Calculated properties

| Formula | Symmetry | Case | Theory | Remark | Result |
|---|---|---|---|---|---|
| CdTe (cadmium telluride) | - | substitutional rhenium on the cadmium site (ReCd) | HSE06 | a charge may not be stable; a further charge may be stable | maximum stable charge state 2 e |
| ordered In0.75Al0.25As | P-43m | substitutional rhenium on the indium site (ReIn), alloy with ordered site occupancies | HSE06 | a charge may not be stable | maximum stable charge state 2 e |
| Si | - | substitutional nickel (NiSi) | DD-RSH-CAM | this method missed its lab check | maximum stable charge state 1 e |
| ordered Mg0.75Cd0.25Te | P-43m | substitutional erbium on the cadmium site (ErCd), alloy with ordered site occupancies | r²SCAN+rVV10 with HSE06 band edges | this method missed its lab check | maximum stable charge state 1 e; minimum stable charge state 0.00 e |
| Ga7AlAs8 | F-43m | Ca on Al's site, an ordered alloy | r²SCAN with HSE06 band edges | this method missed its lab check | maximum stable charge state 0.00 e; minimum stable charge state -1 e |
| rutile SnO2 | P42/mnm | Sr on Sn's site | DD-RSH-CAM | a further charge may be stable | maximum stable charge state 2 e |
| Co on Mo's site beside a vacancy of Te in free-standing monolayer 2H-MoTe2 | - | - | HSE06 | a charge is only barely stable | highest stable charge state 1 e; lowest stable charge state -2 e |
| ordered Mg0.125Zn0.875Se | F-43m | substitutional germanium on the magnesium site (GeMg), alloy with ordered site occupancies | r²SCAN with HSE06 band edges | a further charge may be stable | maximum stable charge state 2 e; minimum stable charge state 0.00 e |
| Si2CN4 | Aea2 | substitutional bismuth on the silicon site (BiSi) | DD-RSH-CAM | a further charge may be stable; the carriers may be the host's own; a charge may not be stable; this method missed its lab check | maximum stable charge state 1 e; minimum stable charge state -3 e |
| ordered Ga0.25Al0.75P | P-43m | substitutional copper on the gallium site (CuGa), alloy with ordered site occupancies | HSE06 | a charge may not be stable; this method missed its lab check | maximum stable charge state 1 e |
| GaSb (gallium antimonide) | - | substitutional lithium on the gallium site (LiGa) | DD-RSH-CAM | a further charge may be stable | maximum stable charge state 0.00 e; minimum stable charge state -2 e |
| ordered Ga0.5Al0.5Sb | P-4m2 | chromium interstitial (Cr_i), alloy with ordered site occupancies | r²SCAN+rVV10 with HSE06 band edges | a lower state may be missing; a further charge may be stable | maximum stable charge state 1 e; minimum stable charge state 0.00 e |
| rhombohedral BaTiO3 | - | substitutional zinc on the barium site (ZnBa) | r²SCAN with HSE06 band edges | the carriers may be the host's own; a charge may not be stable; a further charge may be stable | maximum stable charge state 4 e |
| HfZrO4 | P21 | S on O's site, an ordered alloy, on the 2a site with 2 Zr + 1 Hf + 1 O neighbours at a mean 2.21 Å | r²SCAN with HSE06 band edges | a further charge may be stable | maximum stable charge state 6 e |
| ordered PbZr0.5Ti0.5O3 | R3m | substitutional rhodium on the titanium site (RhTi) | HSE06 | a charge may not be stable; a further charge may be stable | maximum stable charge state 4 e |
| ordered AlSb0.5As0.5 | P-4m2 | substitutional titanium on the aluminum site (TiAl), alloy with ordered site occupancies | HSE06 | this method missed its lab check | maximum stable charge state 1 e; minimum stable charge state -1 e |